Computed values

Ge2 Si5 Sn1 in No. 156, P = 4 GPa
functional: SCAN
density of states within about 0.2 eV of the Fermi level: 0.109 states/eV per atom

rock-salt HfN
functional: r²SCAN
density of states within about 0.2 eV of the Fermi level: 0.294 states/eV per atom
mean Fermi velocity: 11.14 10⁵ m/s

mitrofanovite Pt₃Te₄ in No. 166, (0001) plane strained biaxially by +1.6%, remaining dimensions unchanged
functional: PBE+D3(BJ)
density of states within about 0.2 eV of the Fermi level: 0.341 states/eV per atom
energy relative to the unstrained cell: 8.317 meV/atom
mean in-plane stress, positive in tension: 3.455 GPa

Cu2 O4 Sn1 Zn1 in No. 99, P = 4.5 GPa
functional: PBE+D3(BJ)
remark: doubtful: it relaxed to a cell whose proportions differ from the given one's by over 8%
density of states within about 0.2 eV of the Fermi level: 0.312 states/eV per atom

Fe2 Mn1 in No. 139, uniaxial strain ε = -3% along [110]
functional: LAK
density of states within about 0.2 eV of the Fermi level: 0.746 states/eV per atom
mean Fermi velocity: 4.090 10⁵ m/s
spin polarisation near the Fermi level: -63.42 %
largest spin moment on one atom: 3.732 μB

Co3 Mn3 Pt2 in No. 99, biaxially strained by +2% in the (001) plane
functional: rVV10
remark: not the ground state
density of states within about 0.2 eV of the Fermi level: 1.128 states/eV per atom
spin polarisation near the Fermi level: -35.21 %
largest spin moment on one atom: 3.418 μB

S1 Se1 Ti1, 2D form, biaxially strained in plane by -1.2%
functional: LDA
density of states within about 0.2 eV of the Fermi level: 0.309 states/eV per atom
energy relative to the unstrained cell: 2.796 meV/atom
mean in-plane stress, positive in tension: -1.072 N/m

Au1 Sb1 Te2 in No. 156
functional: LDA
density of states within about 0.2 eV of the Fermi level: 0.339 states/eV per atom

Hg1 Nb1 in No. 51, same cell size and shape as NbRh
functional: TPSS
density of states within about 0.2 eV of the Fermi level: 0.739 states/eV per atom
mean Fermi velocity: 3.688 10⁵ m/s

Heusler CuRh₂Sn in No. 225
functional: PBE
density of states within about 0.2 eV of the Fermi level: 0.401 states/eV per atom
mean Fermi velocity: 5.081 10⁵ m/s
Drude plasma energy (mean over directions): 4.847 eV
resistivity times mean free path, ρλ (mean over directions): 13.77 10⁻¹⁶ Ω m²

Ta3 Zr2 in No. 166
functional: PW91
density of states within about 0.2 eV of the Fermi level: 1.647 states/eV per atom

Co4GeSn in P-6m2
functional: r²SCAN
density of states within about 0.2 eV of the Fermi level: 1.518 states/eV per atom
spin polarisation near the Fermi level: -75.40 %
largest spin moment on one atom: 1.699 μB

FePdCo2 in I4/mmm
functional: LDA
density of states within about 0.2 eV of the Fermi level: 1.067 states/eV per atom
mean Fermi velocity: 2.991 10⁵ m/s
spin polarisation near the Fermi level: -69.45 %
largest spin moment on one atom: 2.669 μB

As2 Mn1 Ni1 in No. 164
functional: PBE
remark: not the ground state
density of states within about 0.2 eV of the Fermi level: 0.582 states/eV per atom
mean Fermi velocity: 4.757 10⁵ m/s
spin polarisation near the Fermi level: -22.53 %
largest spin moment on one atom: 2.558 μB

cubic Laves phase HfZn₂
functional: rev-vdW-DF2
density of states within about 0.2 eV of the Fermi level: 1.165 states/eV per atom

Fe1 Mn1 Ni5 Pd1 in No. 38, biaxially strained by -3% in the (001) plane
functional: PBE
density of states within about 0.2 eV of the Fermi level: 0.720 states/eV per atom
spin polarisation near the Fermi level: -42.94 %
largest spin moment on one atom: 3.401 μB
energy relative to the unstrained cell: 18.32 meV/atom
mean in-plane stress, positive in tension: -8.734 GPa

Pt3 Sn1 in No. 221, same cell size and shape as Ti₃Sn
functional: revPBE
density of states within about 0.2 eV of the Fermi level: 0.307 states/eV per atom
mean Fermi velocity: 2.708 10⁵ m/s

Ni2Ge in P63/mmc, +2% uniaxial strain along [0001]
functional: r²SCAN
density of states within about 0.2 eV of the Fermi level: 0.585 states/eV per atom

VNbCSi in R3m, on the lattice of TiNbCSi
functional: LDA
density of states within about 0.2 eV of the Fermi level: 0.933 states/eV per atom
mean Fermi velocity: 3.368 10⁵ m/s

Ba2 S6 Ti1 V1 in No. 164, uniaxial strain ε = +1.5% along [112̄0]
functional: PBEsol
remark: doubtful
density of states within about 0.2 eV of the Fermi level: 0.337 states/eV per atom

Fe1 Mn1 O6 Pb2 in No. 123
functional: r²SCAN
density of states within about 0.2 eV of the Fermi level: 0.252 states/eV per atom
spin polarisation near the Fermi level: 77.44 %
largest spin moment on one atom: 3.380 μB

BaVS3 in P63/mmc
functional: PBEsol
density of states within about 0.2 eV of the Fermi level: 0.722 states/eV per atom
spin polarisation near the Fermi level: 81.73 %
largest spin moment on one atom: 0.701 μB

Ba1 Bi1 Hg1 in No. 194, P = 1 GPa
functional: r2SCAN+rVV10
density of states within about 0.2 eV of the Fermi level: 0.462 states/eV per atom

Ge1 Ir3 Ni1 Si3 in No. 6
functional: optB88-vdW
density of states within about 0.2 eV of the Fermi level: 0.294 states/eV per atom

Co5 Pd3 in No. 187, uniaxial strain ε = -0.5% along [0001]
functional: PBE
density of states within about 0.2 eV of the Fermi level: 1.081 states/eV per atom
spin polarisation near the Fermi level: -57.57 %
largest spin moment on one atom: 1.855 μB
energy relative to the unstrained cell: 0.269 meV/atom
uniaxial stress, positive in tension: -1.317 GPa

B6 Cr1 Mg2 in No. 191
functional: PBE
remark: doubtful
density of states within about 0.2 eV of the Fermi level: 0.399 states/eV per atom

RuCoAl2 in P4/mmm, +2% uniaxial strain along [110]
functional: r²SCAN
density of states within about 0.2 eV of the Fermi level: 0.447 states/eV per atom
mean Fermi velocity: 5.180 10⁵ m/s

Ge1 Pd1 Pt1 Si1 in No. 6, biaxially strained by +1.5% in the (001) plane
functional: rVV10
density of states within about 0.2 eV of the Fermi level: 0.246 states/eV per atom

Ti1 W3 in No. 40
functional: PBE
density of states within about 0.2 eV of the Fermi level: 0.909 states/eV per atom

S3 Se1 Ta1 W1 in No. 156, same cell size and shape as WReS₃Se
functional: r²SCAN
density of states within about 0.2 eV of the Fermi level: 0.385 states/eV per atom

Pb2SrIrO6 in Fm-3m
functional: PBE
density of states within about 0.2 eV of the Fermi level: 0.598 states/eV per atom

Ca1 Mn1 Pb1 in No. 129, same cell size and shape as CaMnSn
functional: PBEsol
density of states within about 0.2 eV of the Fermi level: 0.825 states/eV per atom
spin polarisation near the Fermi level: -29.19 %
largest spin moment on one atom: 3.539 μB